DFT results

YScGa6Al4N12 in C2; r2SCAN; electron effective mass 0.27 m_0
ordered K0.5Rb0.5Cl2F in P4/mmm; HSE06; electron effective mass 0.62 m_0
Ba3AsPS8 in P3m1; rSCAN; electron effective mass 0.43 m_0
ordered CsNa0.5Li0.5Te0.5Se0.5 in I212121; LDA; electron effective mass 0.22 m_0
Ca2AgInSe4 in I-42m; r2SCAN; electron effective mass 0.23 m_0
Li2SrPH in Cmcm; vdW-DF-cx; electron effective mass 0.80 m_0
ordered Sn0.5Ge0.5SSe in Cm, sheet, 1L; HSE06+D3 (remark: doubtful); electron effective mass 0.35 m_0
AcAt3 in P63/m; HSE06; electron effective mass 0.70 m_0
FrK2NbO4 in I-42m; mBEEF; electron effective mass 0.55 m_0
ordered ZnS0.4Se0.2Te0.4 in Cm; LDA; electron effective mass 0.10 m_0
USeO5 in P21/m, sheet, 2 layers; r2SCAN+D3(BJ)-ATM (remark: doubtful); electron effective mass 8.88 m_0
LiCu2TaSe3S in Cm; WC; electron effective mass 0.99 m_0
In5Ga3Te4Se4 in Cm, sheet, 2 layers; HSE06+D3(BJ); electron effective mass 0.29 m_0
La3AuS6 in P-1; r2SCAN+SOC; electron effective mass 1.18 m_0
ordered MgPbSe1.5Te0.5 in P1; r2SCAN+SOC (remark: doubtful); electron effective mass 0.35 m_0
Ca4BiAsO in Cmcm; SCAN; electron effective mass 0.26 m_0